First-principles data

At the r²SCAN-D4//ωB97X-D3(BJ) level, the product complex (PC) for Al(CH₃)₂Cl + HI → Al(CH₃)₂I + HCl (protolysis, gas phase) (singlet state) (remark: not checked against measurements) shows an enthalpy at 298 K relative to the separated reactants of -14.8 kJ/mol. At the PW6B95-D3(BJ)//ωB97X-D3(BJ) level, the product complex of the gas-phase ligand exchange ScCp3 + Al(CH3)3 → Sc(CH3)Cp2 + Al(CH3)2Cp (singlet state) (remark: not checked against measurements) shows an enthalpy at 298 K relative to the separated reactants of -65.7 kJ/mol. According to PW6B95-D3(BJ)//ωB97X-D3(BJ), the gas-phase H + RuF₅ abstraction product complex before dissociation into RuF₄ and HF (quintet) (remark: not checked against measurements) has an enthalpy at 298 K relative to the separated reactants of -346.8 kJ/mol. At the ωB97M-V//ωB97X-D3(BJ) level, the post-reactive complex for TaF₅ + SiH₂I₂ → TaF₄I + SiH₂FI (ligand exchange, gas phase) (singlet state) (remark: not checked against measurements) shows an enthalpy at 298 K relative to the separated reactants of -38.2 kJ/mol. According to PBE0-D3(BJ)//ωB97X-D3(BJ), the reactant complex of the gas-phase reaction CoCp(CO) + SiH3NHSiH3 → CoH(N(SiH3)2)Cp(CO) (triplet; second reactant: a molecular model of an imide bridge; surface modeled: silicon nitride) (remark: not checked against measurements) has an enthalpy at 298 K relative to the separated reactants of -41.5 kJ/mol. According to PBE0-D3(BJ)//ωB97X-D3(BJ), an intermediate of the gas-phase ligand exchange Ni(CH2CHCH2)Cp + AlCl3 → NiCpCl + Al(CH2CHCH2)Cl2 (singlet, both breaking and forming bonds present) (remark: not checked against measurements; spin-contaminated) has an enthalpy at 298 K relative to the separated reactants of -92.2 kJ/mol. At the ωB97M-V//ωB97X-D3(BJ) level, the reactant complex of the gas-phase protolysis BCl3 + CH3OH → BCl2OCH3 + HCl (singlet) (remark: not checked against measurements) shows an enthalpy at 298 K relative to the separated reactants of -52.8 kJ/mol. At the ωB97M-V//ωB97X-D3(BJ) level, the prereaction complex for gas-phase formation of Mo(NH₂NH)Cl₄ and HCl from MoCl₅ and N₂H₄ by protonolysis (S = 1/2) (remark: not checked against measurements) shows an enthalpy at 298 K relative to the separated reactants of -119.3 kJ/mol. At the r²SCAN-D4//ωB97X-D3(BJ) level, the reactant complex of the gas-phase ligand exchange MoO2Br2 + AlH3 → MoH(O)2Br + AlH2Br (singlet) (remark: not checked against measurements) shows an enthalpy at 298 K relative to the separated reactants of -86.3 kJ/mol. According to r²SCAN-D4//ωB97X-D3(BJ), the post-reactive complex for TiF₄ + AlH(CH₃)₂ → TiHF₃ + Al(CH₃)₂F (ligand exchange, gas phase) (singlet state) (remark: not checked against measurements) has an enthalpy at 298 K relative to the separated reactants of -108.0 kJ/mol. According to ωB97M-V//ωB97X-D3(BJ), the precursor complex for gas-phase conversion of WCl₅ and Si(NH₂)₄ into W(NH₂)Cl₄ and SiCl(NH₂)₃ (doublet; second reactant: a molecular model of an amino group; surface modeled: silicon nitride) (remark: not checked against measurements; strong spin-orbit coupling is left out) has an enthalpy at 298 K relative to the separated reactants of -126.7 kJ/mol. At the ωB97M-V//ωB97X-D3(BJ) level, the product complex of the gas-phase protolysis Rh(CH2CHCH2)3 + CH3OH → Rh(CH2CHCH2)2(CH3O) + CH3CHCH2 (singlet) (remark: not checked against measurements) shows an enthalpy at 298 K relative to the separated reactants of 7.2 kJ/mol.